Simulation summary

Within SCAN, Mn2PtSn [#216] (remark: not the ground state) is found to have an average volume per atom of 16.1 Å^3/atom.
Within PET-OMat-S (machine-learned potential), La3AlC [Pm-3m] is found to have an average volume per atom of 28.1 Å^3/atom.
Rb3WO3F3 [#146] was studied in HISS, where its lowest optical-branch frequency at the BZ center (negative for an imaginary mode) equals 57.19 cm⁻¹.
Hf2Ti3Rh [#166] was studied in LDA, where its average DOS within approximately ±0.2 eV of the Fermi level equals 1.296 states/eV per atom.
Within r²SCAN+D3(BJ), Sr2H4SeS3 [#8] is found to have a formation enthalpy of -1.07 eV/atom.
Within r2SCAN, PbSb2O6 [#12] is found to have a formation enthalpy of -1.43 eV/atom.
Within rVV10, Ge3SeS5 [#146] (remark: doubtful: the gap is so narrow that the bands may be inverted) is found to have an electron effective mass of 0.31 m_e.
Within PBEsol, K3SbSe3 [R3m] (remark: without LO-TO splitting) is found to have a highest optical phonon frequency at Γ of 214 cm⁻¹.
RbPtO6Br [#149] was studied in TASK (remark: doubtful), where its hole effective mass m_h* harmonically averaged over directions equals 5.369 m_e.
Within PBEsol, MgZn3Se3Te [Amm2] (+3% biaxial strain in the (001) plane) is found to have a total energy per atom referenced to zero strain of 8.238 meV per atom and an average in-plane stress (tensile positive) of 1.734 GPa.
Within SOGGA, Ru2CuAl3 [#65] (at 5 GPa) is found to have an average DOS within approximately ±0.2 eV of the Fermi level of 0.308 states/eV per atom.
NaIn2BiI6 [R3] was studied in vdW-DF3-opt2, where its formation enthalpy equals -0.87 eV/atom.
Al4GeSb2Te [#121] was studied in r²SCAN+D3(BJ), where its formation enthalpy equals -0.23 eV/atom.
Within PET-OMat-S (machine-learned potential), RbKTe5 [#8] (remark: without LO-TO splitting) is found to have a highest optical phonon frequency at Γ of 162 cm⁻¹.
K2AuBr2Cl2 [#65] (-1.5% biaxial strain in (001), no Poisson relaxation) was studied in PBEsol, where its average DOS within approximately ±0.2 eV of the Fermi level equals 0.394 states/eV per atom, its total energy per atom referenced to zero strain equals 1.476 meV per atom and its average in-plane stress (tensile positive) equals -0.590 GPa.
MgCd5Se4Te2 [#156] was studied in PBEsol, where its average volume per atom equals 29.8 Å^3/atom.